Relaxed structures from a DFT study of Al on In's site next to Mo on In's site in In2O3 (Ia-3); on the In site with 6 O at a mean 2.18 Å and the In site with 6 O at a mean 2.19 Å

They can include metastable forms, forms that only their symmetry keeps from distorting, and reference structures, such as a clean host or a free molecule. Many lattices were held, and may come from another functional. Learned potentials proposed many of the starting structures, and made any amorphous part.

A supercell with the defect (1 Al, 62 In, 1 Mo and 96 O atoms, charge +1, net moment 2 μB), relaxed in HSE06:
160
Lattice="0 -10.157 -10.157 0 -10.157 10.157 -10.157 0 10.157" pbc="T T T"
In -2.14 -10.187 -7.667
O -0.963 -11.581 -6.466
O -1.425 -8.818 -6.091
In -2.54 -12.354 -5.093
In -0.004 -10.157 -5.084
O -1.421 -13.893 -4.109
O -3.703 -8.813 -4.112
O -4.126 -11.575 -3.731
O -1.361 -11.127 -3.679
O -0.966 -6.5 -3.744
In -0.002 -12.701 -2.886
In -2.192 -15.25 -2.539
In -2.898 -10.16 -2.542
In -2.193 -5.08 -2.544
In -0.038 -17.821 -2.163
In -5.085 -12.71 -2.195
O -6.544 -11.078 -1.469
O -3.73 -14.272 -1.418
O -1.356 -9.192 -1.425
O -0.968 -13.838 -1.345
O -4.122 -8.747 -1.346
O -0.958 -3.665 -1.341
O -1.418 -16.624 -0.964
O -3.716 -11.508 -0.969
O -1.417 -6.425 -0.972
In -5.074 -15.239 0.004
In -2.545 -13.046 0.001
In -7.675 -12.303 -0.02
In -0.003 -10.156 -0.002
In -5.091 -10.147 0.008
In -2.54 -7.961 0
In -0.004 -5.078 0.007
In -2.518 -2.862 -0.011
Al -0.034 -0.051 0
O -1.298 -1.279 0.814
O -3.636 -16.6 0.975
O -1.432 -11.502 0.966
O -6.506 -8.801 0.952
O -3.652 -6.415 0.97
O -0.798 -19.028 1.251
O -4.115 -13.812 1.342
O -6.093 -11.565 1.32
O -8.896 -10.98 1.277
O -0.969 -8.735 1.345
O -4.094 -3.64 1.338
O -1.342 -14.267 1.418
O -3.74 -9.184 1.418
O -6.42 -6.044 1.42
O -1.341 -4.071 1.419
In 0 -12.695 2.195
In -5.078 -7.608 2.197
In -2.881 -15.24 2.538
In -2.196 -10.155 2.538
In -7.311 -10.142 2.508
In -2.877 -5.066 2.536
In -5.092 -12.692 2.873
In -10.141 -7.649 2.851
In -0.004 -7.609 2.884
In -5.077 -2.541 2.884
O -1.331 -16.221 3.639
O -3.725 -0.974 3.644
O -4.108 -16.662 3.738
O -6.42 -14.268 3.66
O -9.184 -13.801 3.717
O -0.955 -11.57 3.745
O -3.737 -11.132 3.65
O -8.81 -9.194 3.671
O -6.055 -8.738 3.723
O -4.104 -6.497 3.735
O -1.343 -6.042 3.656
O -6.42 -4.1 3.666
O -3.658 -13.895 4.101
O -6.514 -11.495 4.083
O -1.421 -8.806 4.108
O -8.735 -6.417 4.101
O -3.659 -3.737 4.111
In -2.536 -17.438 5.064
In -5.073 -15.239 5.079
In 0 -15.228 5.074
In -7.619 -13.041 5.075
In -2.545 -12.358 5.074
In -5.077 -10.157 5.076
In -0.018 -10.139 5.089
In -7.613 -7.959 5.081
In -2.544 -7.272 5.079
In -5.079 -5.088 5.076
In -0.002 -5.075 5.075
In -7.606 -2.872 5.108
In -5.085 -0.013 5.078
O -8.745 -11.507 6.048
O -6.491 -16.612 6.057
O -1.414 -13.882 6.056
O -3.638 -8.825 6.066
O -6.503 -6.419 6.059
O -6.054 -13.827 6.421
O -4.097 -11.579 6.426
O -9.188 -8.741 6.424
O -0.967 -6.523 6.43
O -6.045 -3.662 6.425
O -3.729 -16.213 6.495
O -8.815 -14.278 6.503
O -1.331 -11.126 6.489
O -6.414 -9.185 6.502
O -3.735 -6.052 6.502
O -8.816 -4.038 6.515
O -6.535 -19.398 6.596
In -5.077 -17.767 7.283
In -0.022 -12.665 7.322
In -5.064 -7.624 7.285
In -7.279 -15.248 7.62
In -7.962 -10.157 7.618
In -2.849 -10.17 7.649
In -7.274 -5.07 7.623
In -5.08 -12.699 7.959
In -10.155 -7.617 7.962
O -8.815 -16.277 8.738
O -3.727 -14.26 8.733
O -6.422 -11.123 8.744
O -8.81 -6.038 8.736
O -6.052 -16.657 8.818
O -9.193 -11.579 8.812
O -4.053 -8.74 8.822
O -6.042 -6.495 8.818
O -1.235 -9.334 8.864
O -9.308 -1.252 8.851
O -8.737 -19.128 9.158
O -6.508 -13.895 9.184
O -3.666 -11.505 9.194
O -8.735 -8.807 9.194
O -6.508 -3.694 9.184
In -7.62 -17.443 10.152
In -10.155 -15.249 10.16
In -5.073 -15.225 10.159
In -7.618 -12.35 10.159
In -5.067 -10.157 10.162
In -2.48 -8.016 10.191
In -7.611 -7.269 10.16
O -8.738 -13.897 11.133
O -6.475 -8.808 11.143
O -8.735 -3.697 11.116
O -9.178 -16.668 11.489
O -6.052 -11.569 11.514
O -9.183 -6.481 11.506
O -8.816 -11.123 11.579
O -3.688 -9.198 11.587
O -6.419 -6.047 11.581
In -10.133 -2.499 12.303
In -5.063 -7.622 12.36
In -7.954 -15.231 12.703
In -7.278 -10.156 12.701
In -7.96 -5.068 12.697
O -8.816 -9.191 13.845
O -9.174 -13.783 13.916
O -6.053 -8.744 13.924
O -6.524 -11.497 14.288
O -8.74 -6.426 14.273
In -7.634 -7.967 15.25
O -8.647 -11.377 16.395
O -9.184 -8.785 16.652
Mo -8.002 -10.123 17.839
